Simulation summary

the orthorhombic intermetallic MgZrNi₂(010) surface (Amm2, orthorhombic) (6.7 Å slab) was studied in DFT-LDA, where its mean density of states in a window of roughly ±0.2 eV centred on EF equals 0.930 states/eV per atom.
The (110) surface of Nb10C7 (C2/m) (9.7 Å film) was studied in DFT (PBEsol), where its mean density of states in a window of roughly ±0.2 eV centred on EF equals 0.597 states/eV per atom.
The (100) surface plane of orthorhombic europium iron oxide (EuFeO₃) (Pnma, orthorhombic) (10.7 Å slab) was studied in DFT (PBEsol) (remark: not the ground state), where its mean density of states in a window of roughly ±0.2 eV centred on EF equals 1.610 states/eV per atom, its spin polarization around the Fermi energy equals 68.87 % and its highest spin magnetic moment among all atomic sites equals 6.346 μB.
Within DFT-LDA, a sheet of monoclinic zirconium titanium molybdenum selenide (Zr₂TiMoSe₈) (C2/m, monoclinic) (number of layers: 1) (remark: doubtful) is found to have a mean density of states in a window of roughly ±0.2 eV centred on EF of 0.566 states/eV per atom.
Within DFT (PBEsol), the hexagonal Ti₄ZnGeC₂(112̄0) surface (P6̄m2, hexagonal) (7.6 Å slab) is found to have a mean density of states in a window of roughly ±0.2 eV centred on EF of 0.637 states/eV per atom.
Within hybrid DFT (HSE06), a sheet of monoclinic tantalum molybdenum selenide (TaMo₃Se₈) (Pm, monoclinic) (number of layers: 1) is found to have a mean density of states in a window of roughly ±0.2 eV centred on EF of 0.275 states/eV per atom.
the rhombohedral palladium monotelluride(112̄0) surface (R3m, rhombohedral) (11.0 Å slab) was studied in DFT (PBEsol), where its mean density of states in a window of roughly ±0.2 eV centred on EF equals 0.436 states/eV per atom.
Within BEEF-vdW, hexagonal intermetallic LuPdAl (P6̄2m, hexagonal) (remark: doubtful) is found to have a mean density of states in a window of roughly ±0.2 eV centred on EF of 0.617 states/eV per atom.
Within optB88-vdW, the (100) surface plane of tetragonal lanthanum zinc rhodium germanide (LaZnRhGe₂) (I4̄m2, tetragonal) (8.3 Å slab) is found to have a mean density of states in a window of roughly ±0.2 eV centred on EF of 0.613 states/eV per atom.
the orthorhombic intermetallic BaMgAuGa₂(100) surface (Imm2, orthorhombic) (11.1 Å slab) was studied in MS-PBEl, where its mean density of states in a window of roughly ±0.2 eV centred on EF equals 0.660 states/eV per atom.
tetragonal intermetallic Sc₂CuGa₂ (P4/mbm, tetragonal) was studied in HSE12s, where its mean density of states in a window of roughly ±0.2 eV centred on EF equals 0.494 states/eV per atom.
Within DFT (r2SCAN), Ir3Si2 (P-3m1) is found to have a mean density of states in a window of roughly ±0.2 eV centred on EF of 0.190 states/eV per atom.